Formula	Space group	System	Functional	Result
Al$_{5}$ZnNi$_{6}$	#65	-	r2SCAN meta-GGA	volume-normalised absorption cross-section of a small spherical particle in water over 400–700 nm 22 μm²/μm³; volume-normalised absorption cross-section of a small spherical particle in water over 700–1350 nm 8.3 μm²/μm³
Ta$_{5}$Sr$_{5}$O$_{17}$	#58	-	r2SCAN meta-GGA	Ta 5d electron count per atom (filled states) 2.5; centroid of the occupied Ta 5d PDOS (E$_{F}$ = 0) -7.12 eV; O 2p electron count per atom (filled states) 5.0; centroid of the occupied O 2p PDOS (E$_{F}$ = 0) -5.92 eV
GaBi	P21/m	-	r2SCAN+rVV10	bare intraband plasma frequency ħω_p 8.64 eV; minimum unscreened plasma energy over polarizations 4.92 eV; first (lowest) plasmon energy 13.67 eV; plasmonic quality factor −ε$_{1}$/ε$_{2}$ at 633 nm 1.2; α$_{s}$ (opaque sample) 16 %; visible light transmittance of a 10 nm film 14 %
RuTi$_{2}$Zr	#71	99Ru Mössbauer spectroscopy	r2SCAN meta-GGA	Ru IS vs. Ru metal 0.13 mm/s; Ru Mössbauer quadrupole coupling constant e²qQ 0.16 mm/s; main component V$_{zz}$ of the EFG tensor at Ru 2.09 ×10²¹ V/m²; asymmetry parameter η of the Ru EFG tensor 0.30